Calculated properties

Calculations on ScTi2N2 in Immm with r²SCAN yield a phonon-limited resistivity at 300 K along the best direction of 23.22 μΩ cm.
Calculations on the (112) surface of MnPt2 in I41/amd with r²SCAN yield a work function of 4.7 eV.
Calculations on the (001) face of Cu2MgSiS4 in I-42m, no. 121 with r2SCAN+rVV10 (remark: may be polar) yield a surface energy of 1.6 J/m².
Calculations on MgMn2SnO6 in R3, no. 146 with r²SCAN yield a bulk modulus of 173 GPa.
Calculations on BaTa2O6 in P-31m with r²SCAN yield a bulk modulus of 97 GPa.
Calculations on MoFeB in Pnma, no. 62 with r²SCAN yield a net moment of 0.0 μB per atom.
With r2SCAN+rVV10, we obtain for the (510) surface of PrPd2Sn4 in Cmcm a work function of 4.2 eV.
With r2SCAN+rVV10, we obtain for CsGdSe4 in P4/nbm, no. 125 a density of 5.68 g/cm³, an energy above competing phases of -16 meV/atom and a cohesive energy of 4.02 eV/atom.
Calculations on Na2Ti2As2O in I4/mmm, no. 139 with r2SCAN with the gap of HSE06, with independent particles yield a film's extinction coefficient k at 365 nm of 2.05 and a film's refractive index n at 365 nm of 3.03.
With TASK, we obtain for Ag2HgSnSe2S2 in C2 a computed excess of the least direct gap over the band gap in TASK of 0.00 eV.
Calculations on Mn2(PO4)F (manganese(II) phosphate fluoride) in C2/c, no. 15 with r²SCAN yield a distance of the first peak above the first inflection of 2.4 eV.
With r²SCAN, we obtain for CaNb4O10 in P1, no. 1 a lattice thermal conductivity along a at 300 K by the Boltzmann equation in r2SCAN of 3.47 W/(m K), a lattice thermal conductivity along b at 300 K by the Boltzmann equation in r2SCAN of 3.65 W/(m K), a lattice thermal conductivity along c at 300 K by the Boltzmann equation in r2SCAN of 3.05 W/(m K), a free path beyond which half of the heat is carried at 300 K by the Boltzmann equation in r2SCAN of 23.5 nm, a mean lattice thermal conductivity with one isotope of each element at 300 K by the Boltzmann equation in r2SCAN of 3.32 W/(m K) and a share of the heat-carrying phonons' scattering that is by four-phonon collisions at 300 K by the Boltzmann equation in r2SCAN of 11.9 %.
With r2SCAN+rVV10, we obtain for the (101) face of Sc3NiSn2 in Pnma, no. 62 a surface energy of 1.2 J/m².
Calculations on Ag2SiP2 in I-42d, no. 122 with r²SCAN yield a least Grüneisen parameter of a zone-centre line above 50 cm⁻¹ of 0.44, a highest zone-centre line's Grüneisen parameter of 1.43, a highest zone-centre line's slope with pressure of 7.75 cm⁻¹ per GPa, a highest vibration at Γ, without the longitudinal shift of 510 cm⁻¹, a highest Raman-active line's slope with pressure of 7.75 cm⁻¹ per GPa and a bulk modulus under hydrostatic pressure of 94 GPa.
Calculations on CaGaP in Cmcm, no. 63 with HSE yield a computed band gap of 0.0 eV.
Calculations on zincblende magnesium telluride with HSE06, with r2SCAN's spin-orbit correction yield a computed band gap in the photodiode of 3.07 eV.
With r²SCAN, we obtain for NbGeSb in P4/nmm, no. 129 a net moment of 0.0 μB per atom.
With r²SCAN, we obtain for Ba3In2P4 in C2/c a bulk modulus of 44 GPa.
With r²SCAN, we obtain for Mn2Ni in I4/mmm a largest atomic moment of 3.73 μB, a magnetisation of 0.00 T, a size of the spin polarisation at Fermi level of 0.00 % and a lead of parallel spins over the best other order of -137 meV per magnetic atom.
Calculations on In7Te in Fm-3m with r2SCAN+rVV10 yield a density of 7.10 g/cm³, an energy above competing phases of 91 meV/atom, a cohesive energy of 2.65 eV/atom and a states at Fermi level of 0.38 per eV per atom.
Calculations on the (100) surface of Ag2GeS3 in Cmc21 with r²SCAN yield an ionization potential of 5.9 eV.
Calculations on HfPd2 in I4/mmm, no. 139 with r²SCAN yield a width of the hyperbolic range of photon energy of 0.00 eV, a chroma C* of 2, a lightness L* of 67, a redness a* of 2, a yellowness b* of 0.0 and a least plasma energy over polarisations of 4.03 eV.
With HSE, we obtain for ScVO2(SO3)2 in P21/c a computed band gap of 3.5 eV.
With r²SCAN, we obtain for the (131) face of CoPd5 in Cmmm, no. 65 a work function of 5.0 eV.